First-principles data

[PBEsol] VCr₃ (Fm3̄m): ρ = 7.472 g/cm^3, mean nearest-neighbour (NN) spacing = 2.463 angstrom, cell length a = 5.687 angstrom, mean bond length at the V site for 8-fold coordination = 2.463 angstrom, mean bond length at the Cr site for 8-fold coordination = 2.463 angstrom
[PBEsol] Rb (rubidium) (Im3̄m): ρ = 1.647 g/cm^3, mean nearest-neighbour (NN) spacing = 4.820 angstrom, cell length a = 5.565 angstrom, mean bond length between the Rb site and its 8 nearest neighbours = 4.820 angstrom; vs measured: density 1.532 g/cm³ (at STP), a = 5.63 Å (bcc)
[PBEsol] diamond-cubic Ge (Fd-3m): ρ = 5.286 g/cm^3, mean nearest-neighbour (NN) spacing = 2.456 angstrom, cell length a = 5.673 angstrom, min. NN distance for Ge = 2.456 angstrom; vs measured: density 5.323 g/cm³ (at STP), a = 5.658 Å (cubic)
[PBEsol] Zr₂VCN₂ (I4mm) (remark: doubtful): ρ = 6.801 g/cm^3, mean nearest-neighbour (NN) spacing = 2.129 angstrom, cell length a = 3.167 angstrom, unit-cell parameter c = 13.31 angstrom, mean bond length between the Zr site and its 6 nearest neighbours = 2.247 angstrom
[PBEsol] C15 CaPt₂: ρ = 13.00 g/cm^3, mean nearest-neighbour (NN) spacing = 2.843 angstrom, cell length a = 7.604 angstrom, mean bond length between the Ca site and its 16 nearest neighbours = 3.187 angstrom; vs measured: a = 7.625 Å (MgCu2 type)
[PBEsol] GaAl₂SbAs₂ (I4̄m2): ρ = 4.391 g/cm^3, mean nearest-neighbour (NN) spacing = 2.507 angstrom, cell length a = 4.132 angstrom, unit-cell parameter c = 17.51 angstrom, mean bond length between the Sb site and its 4 nearest neighbours = 2.623 angstrom
[PBEsol] orthorhombic tungsten monoboride: ρ = 15.75 g/cm^3, mean nearest-neighbour (NN) spacing = 2.087 angstrom, cell length a = 3.151 angstrom, cell length b = 8.440 angstrom, unit-cell parameter c = 3.087 angstrom, mean bond length between the W site and its 7 nearest neighbours = 2.348 angstrom; vs measured: density 16 g/cm³ (β), a = 3.19 Å (oC8, on the paper's own axes)
[PBEsol] zinc-blende AlP (F-43m), +0.8% uniaxial strain along [001]: ρ = 2.349 g/cm^3, mean nearest-neighbour (NN) spacing = 2.370 angstrom, shortest Al–neighbor distance in the first coordination shell = 2.370 angstrom, d_max from Al to its first coordination shell = 2.370 angstrom, average strain perpendicular to the loading direction = -0.269 %; vs measured: unstrained AlP (cubic, F-43m): density 2.4 g/cm³ (300 K)
[PBEsol] PdHg2 (P4/mmm): ρ = 12.91 g/cm^3, mean nearest-neighbour (NN) spacing = 2.776 angstrom, cell length a = 4.702 angstrom, unit-cell parameter c = 2.953 angstrom, mean bond length between the Pd site and its 10 nearest neighbours = 2.812 angstrom
[PBEsol] VPdSi (P4/nmm): ρ = 7.295 g/cm^3, mean nearest-neighbour (NN) spacing = 2.503 angstrom, cell length a = 3.345 angstrom, unit-cell parameter c = 7.543 angstrom, mean bond length between the V site and its 9 nearest neighbours = 2.580 angstrom
[PBEsol] ZrTiN₂ (P4/mmm), superlattice with 1/1 periodicity: ρ = 6.489 g/cm^3, mean nearest-neighbour (NN) spacing = 2.197 angstrom, cell length a = 3.120 angstrom, unit-cell parameter c = 4.394 angstrom, mean bond length at the Zr site for 6-fold coordination = 2.203 angstrom, mean bond length at the Ti site for 6-fold coordination = 2.203 angstrom
[PBEsol] BaCaS₂ (P4/mmm): ρ = 3.624 g/cm^3, mean nearest-neighbour (NN) spacing = 3.021 angstrom, mean bond length at the Ca site for 6-fold coordination = 3.024 angstrom, mean bond length at the Ba site for 6-fold coordination = 3.024 angstrom